Calculated properties

formula  symmetry  system  functional  remark  result
La2BiO2  I4/mmm  Ti substituting for La, 1 in 10  DFT (LDA)  -  mean density of states in a window of roughly ±0.4 eV centred on E_F 0.232 states/eV per atom
NaLiReI6  P312  -  hybrid DFT (HSE06)  not the ground state; doubtful: it includes the strain energy of another functional's geometry  ΔH_mix relative to Li2ReI6 (P-31m) and Na2ReI6 (P-31m) 5.232 meV atom⁻¹